Calculated properties

2H-PbI2 by a fit to the RPA's screening (on r2SCAN's bands) => inverse screening length 1.11 Å⁻¹